Simulation summary

With LCBOP (force field), we obtain for rhombohedral graphite (carbon) [R-3m] (started as C2/m) a relative energy E<sub>rel</sub> vs. the R-3m (form 1) polymorph of 0.000 meV/atom.